1. the reaction AlH3(N(CH3)3)* → AlH2(N(CH3)3)* + H* on Al-terminated θ-CuAl2(001) precovered with 15.7 Al per nm², 1.46 nm² cell: rev-vdW-DF2 (remark: this method missed its lab check on clean surfaces' barriers) activation energy from the adsorbed reactant 0.15 eV, transition-state energy referenced to the vapour-phase reactant -0.95 eV, E_TS(covered) − E_TS(clean), both relative to the gas phase 0.15 eV
2. reaction Ru(cymene)(tmm)* → Ru(tmm)* + cymene* on Ru(0001), cymene: p-cymene, tmm: trimethylenemethane: r²SCAN+rVV10//rev-vdW-DF2 (remark: the same calculation in rev-vdW-DF2 missed its lab check; DFT didn't follow the whole path; the saddle is mainly another motion than the bond's breaking) activation energy from the adsorbed reactant 0.87 eV, transition-state energy referenced to the vapour-phase reactant -1.41 eV
3. *CH3CCH3 → *CH3CCH2 + *H on t-WSi2(112) (tetragonal phase, Si-terminated): r²SCAN+rVV10//rev-vdW-DF2 (remark: the same calculation in rev-vdW-DF2 missed its lab check) activation energy from the adsorbed reactant 0.89 eV
4. reaction chain-C6* → 2 CCC* on Al/Co-terminated CoAl(110), chain-C6: a chain of bare carbon atoms: RPBE//rev-vdW-DF2 activation energy from the adsorbed reactant 1.79 eV
5. the reaction CH3O* → CH3* + O* on Si-terminated ZrSi2(021) (axes c < a < b): rev-vdW-DF2 (remark: this method missed its lab check) activation energy from the adsorbed reactant 1.55 eV
6. decomposition of MoNF* to MoF* + N* on the Mo/N-terminated (001) surface of β-Mo2N: rev-vdW-DF2 (remark: this method missed its lab check; the surface itself rearranges) activation energy from the adsorbed reactant 0.98 eV
7. step with initial state cyclo[CCCH(O)CHCHCH]* and final state CHCHCHCCCHO* on Ir (211): optB88-vdW//rev-vdW-DF2 (remark: the same calculation in rev-vdW-DF2 missed its lab check) activation energy from the adsorbed reactant 0.83 eV
8. reaction cyclo[CH2CH2CH2CHCH]* → cyclo[CH2CH2CHCHCH]* + H* on Si-terminated CoSi2(111): optB88-vdW//rev-vdW-DF2 (remark: the same calculation in rev-vdW-DF2 missed its lab check) activation energy from the adsorbed reactant 0.76 eV, transition-state energy referenced to the vapour-phase reactant 0.01 eV